Calculations on TaAu₃Zn₂ (P4/mmm) with DFT-PBEsol yield a formation energy of -0.19 eV/atom.

With PBEsol+SOC, we obtain for TaCoNiAl (P3m1) (3 + 3 superlattice) a density of states within about 0.4 eV of the Fermi level of 0.650 states/eV per atom, a largest spin moment on one atom of 0.907 μB and a largest orbital moment on one atom, in size of 0.055 μB.

Calculations on CaCoAuSiGe (P-4m2) (2 + 2 superlattice) with DFT-PBEsol yield a density of states within about 0.4 eV of the Fermi level of 0.577 states/eV per atom, a spin polarisation near the Fermi level of -14.92 %, a shear modulus (Hill average) of 49.34 GPa, a Young's modulus (Hill average) of 127.6 GPa, a largest spin moment on one atom of 1.035 μB and a Poisson's ratio (Hill average) of 0.293.

With PET-OMat-S (machine-learned potential), we obtain for Sr₂La₂LiCuS₂Te₄ (Amm2) (1 + 1 superlattice) a highest zone-centre vibration of the computed cell of 355.9 cm⁻¹.